Computed values

Na₃Ce₂MnS₆ [C2/m] | r2SCAN meta-GGA | band centre from the Fermi level (filled shells, S 3p): -2.58 eV
Ce₆PaS₁₂ [R3̄] | r²SCAN+rVV10 | band centre from the Fermi level (filled shells, Ce 4f): -0.48 eV
K4Ce3AgS8 [R-3m] | r²SCAN+rVV10 | band centre from the Fermi level (filled shells, Ce 4f): -1.13 eV | electrons per atom (filled shells, S 3p): 4.8 | band centre from the Fermi level (filled shells, S 3p): -2.40 eV